At the DD-r2SCANH level, Rb2CuAuO4 (space group Amm2) shows a computed smallest direct gap of 4.435 eV.
According to MS-B86bl, VRh (space group Pm-3m) has a heat of formation of -0.29 eV/atom.
According to MACE-MPA-0 (machine-learned potential), CaScAs (space group P4/nmm) has an elastic stiffness constant C44 of 34.93 GPa, an isotropic Poisson ratio (VRH) of 0.225, a longitudinal sound velocity v_l (polycrystalline) of 5.277 km s⁻¹, a polycrystalline transverse sound velocity of 3.145 km s⁻¹ and a Debye characteristic temperature from elastic data of 361.7 K.
According to r2SCAN+rVV10, NbNi3 (space group Pmmn) (+1% uniaxial strain along [010]) has a DOS within ~0.2 eV of E_F of 0.633 states/eV per atom, a ΔE vs. the undeformed cell of 1.128 meV per atom and a σ_uniaxial (tensile > 0) of 2.974 GPa.
According to PBEsol, MoN (space group P63/mmc) (-1.2% equibiaxial strain in (10-10)) (remark: without LO-TO splitting) has an ω_max(Γ) of 640 cm-1.
At the DD-RSH-CAM+SOC level, Cd2PCl2 (space group C2/m) shows a computed bandgap of 3.25 eV.
According to rMS-RPBEl, Hf2ZrGa3 (space group Cmmm) has an average volume per atom of 18.3 A^3/atom.
At the TASK level, Ir5Pt (space group P4/mmm) shows a DOS within ~0.2 eV of E_F of 0.953 states/eV per atom.